Simulation summary

When a slab model of the cubic ZrO2 (100) surface (Fm-3m, free-standing, 4 cation layers) (pristine surface) is calculated with r2SCAN+rVV10 (remark: not checked against measurements; the film left that phase as it relaxed, and what it became depends on the search), the excess normal force per unit width per face along the 5.08 Å cell edge (positive in tension) is 1.64 N/m, the excess in-plane normal force per unit width per face perpendicular to the 5.08 Å cell edge (positive in tension) is 1.64 N/m and the magnitude of the shear component of the excess stress per face along the 5.08 Å axis is 5.89 N/m.